DFT-HSE06 run on β-Ga2O3 (C2/m), Ca on Ga's site next to In on Ga's site, charge 0, spin 1/2, on the Ga site with 6 O at a mean 2.00 Å and the Ga site with 6 O at a mean 2.00 Å, about C1 symmetry, nucleus: O with 3 Ga at 1.84 to 1.97 Å, 2.79 Å from the atom with the most spin finished: oxygen-17 hyperfine interaction tensor eigenvalue closest to zero = -2.16 MHz, principal component of A(¹⁷O) with the second-largest magnitude = -2.43 MHz, ¹⁷O principal hyperfine coupling constant (largest in magnitude) = -34.6 MHz, core spin-polarisation contribution to A_iso(¹⁷O) = 8.93 MHz
DFT-PBEsol run on monoclinic (P21/c) ZrO2 with Ge on 6.25% of the cation sites and Sn on 6.25% of the cation sites, stress-free, one quasi-random Zr28Ge2Sn2O64 cell (remark: not checked against measurements) finished: relative energy with respect to the ferroelectric Pca2_1 phase = -36.8 meV per formula unit
DFT-r2SCAN run on RhSi (Pnma), free-standing 0.61 nm diameter [100] nanowire, 12 atoms per repeat, as Rh6Si6, 300 K, current along the wire (remark: not checked against measurements; magnetic here, unlike the bulk, perhaps spuriously; functionals differ widely on its moments; another spin state competes) finished: ballistic conductance at E − E_F = -0.2 eV = 2.35 G₀, ballistic conductance at E − E_F = -0.1 eV = 1.79 G₀, ballistic conductance at E − E_F = +0.1 eV = 2.06 G₀, ballistic conductance at E − E_F = +0.2 eV = 2.00 G₀
r2SCAN-D4/SMD//B3LYP-D4 run on the aqueous cleavage of the Si-C bond of SiF3-CH2Si(OH)3 (a cluster model of SiC or SiCO) by OH⁻, 3 further explicit waters, etchant at 1 mol/L, associative path (remark: this method missed its lab check) finished: Gibbs free energy of the reactant complex relative to the separated reactants at 25 °C = -19.1 kJ/mol, Gibbs energy of the first transition state relative to the separated reactants (2 Si-O bonds form and H transfer, 25 °C) = 34.8 kJ/mol, free energy of the adduct intermediate relative to the isolated reactants at 25 °C = -17.2 kJ/mol, G(TS2) − ΣG(isolated reactants) for Si–C bond breaking with H transfer at 25 °C = 62.9 kJ/mol, Gibbs free energy of the product complex relative to the separated reactants at 25 °C = -159.1 kJ/mol